## the gas-phase dissociative electron attachment e⁻ + Hf(NCO)3 → Hf(NCO)2 + NCO⁻
ωB97M-V//ωB97X-D3(BJ) results
remark: not checked against measurements
thermochemical onset at 0 K: 1.71 eV

## vacuum-separated Hf0.5Zr0.5O2 (112) slab containing 8 cation planes and constructed from the tetragonal structure (space group P42/nmc), indexed on a 3.6 × 3.6 × 5.2 Å cell, Hf and Zr in alternate planes, with 1 H2O taken up on each face per 37 Å² cell
r2SCAN+rVV10 results
remark: not checked against measurements; it may have no barrier to the lower form; sensitive to the arrangement of H; only metastable
⟨d_bond⟩ in cation layer 1 from the higher-E_vac face: 2.081 Å
⟨d_bond⟩ in cation layer 2 from the higher-E_vac face: 2.110 Å
⟨d_bond⟩ in cation layer 3 from the higher-E_vac face: 2.175 Å
⟨d_bond⟩ in cation layer 4 from the higher-E_vac face: 2.137 Å
⟨d_bond⟩ in cation layer 5 from the higher-E_vac face: 2.144 Å
⟨d_bond⟩ in cation layer 6 from the higher-E_vac face: 2.171 Å

## ZrSi2 (space group Cmcm), off-center Cu on Zr's site
DFT (r2SCAN) results
ΔV_rel, 216-site supercell: -1.5 Å³
nearest defect atom–Si distance: 2.24 Å
off-center displacement of the Cu defect atom: 0.83 Å
QTAIM charge of the Cu defect atom: -0.11 e

## F on O's site in amorphous InGaZnO4, charge +1, as a fluoride ion, with F bonded to In at 2.10 Å, In at 2.20 Å, In at 2.33 Å
DFT (r2SCAN) results
remark: a learned potential made the glass
highest harmonic LVM wavenumber of the defect in a rigid host: 460 cm⁻¹
Bader effective charge of that F: -0.80 e

## amorphous InGaZnO_x (In/Ga/Zn molar ratio 4/1/1), O atom (bonded to 3 In at 2.04 to 2.11 Å), defect-free, quenched sample 2
HSE06 on r2SCAN geometries results
remark: such values missed their lab check; a learned potential made the glass
C_Q(¹⁷O): 4.70 MHz

## HfCl4 adsorbed on β-Si3N4(10-10) with 4.5 NH2 and 4.5 NH per nm², coverage 0.76 per nm², intact
r2SCAN+rVV10 results
shortest bond from adsorbate Hf to surface N: 2.30 Å
shortest N-H···Cl hydrogen bond length, from surface H to acceptor Cl: 2.38 Å
largest Δd(Hf-Cl) on adsorption: 0.172 Å

## bare W(110), inhibitor layer of butylamine (bound by BuNH2 → C4H10N* + ½ H2), 1.48 nm² cell
rev-vdW-DF2//r2SCAN+rVV10 results
remark: r2SCAN+rVV10 missed its lab check on layers' densities and losses; this form may be reached only by further steps
saturated surface coverage, with filling stopped when sites run out or the energy gain per further molecule is more than 1.1 eV below that of the first: 6.1 molecules per nm²

## the reaction Ru(acac)3* + H* → Ru(acac)2* + Hacac* on Al-terminated RuAl(100), Hacac: acetylacetone (enol), acac: acetylacetonate
rev-vdW-DF2 results
remark: this method puts whole depositions too far uphill
reaction energy with each species adsorbed separately: -4.28 eV

## Al2Pt (space group #225), Pt_i defect
RPBE + transition-state theory with r2SCAN vibrations results
remark: the same calculation in r2SCAN missed its lab check on diffusion in compounds
base-10 logarithm of the defect diffusivity in cm²/s at 300 °C: -21.9

## adsorbate-free Cu (111) facet, Cl atom (in Cl5Si2; bonded to Si; Cl-Si 2.07 Å) of reacted Si2Cl6 (split into Cl5Si2 (on Cu) and Cl (on Cu)), coverage 1.14 per nm²
PBEsol ΔSCF on r2SCAN+rVV10 geometries results
remark: not checked against measurements; other products may be lower
Cl 2p3/2 BE shift (after adding the work function of the surface without adsorbates, reference: Cl attached to Si in Si2Cl6 vapor): -1.93 eV

## [MoO2Cl(OH)2]2- (solvent: water), trigonal bipyramidal, doublet
B3LYP-D4/C-PCM with no outer waters results
internuclear distance between the most positively charged H and the O bonded to it: 0.971 Å
zero-point energy: 83.5 kJ mol⁻¹
CN_Mo: 5

## clean (010) face of orthorhombic NiSi (Pnma, shortest axis b), surface Ni atom (bonded to 4 Si, and to C of the adsorbate; level with the adsorbate-free surface's top heavy atom) beside reacted acetic acid (split into C2H3O (on Ni and Si) and OH (on Si)), coverage 0.89 per nm²
r2SCAN on r2SCAN+rVV10 geometries results
remark: the thin slab distorts; the surface is metastable, as it has a lower form; other products may be lower
ground-state QTAIM charge of Ni: -0.43 e
net Bader charge of the core-ionized nickel atom, core-hole charge included: -0.06 e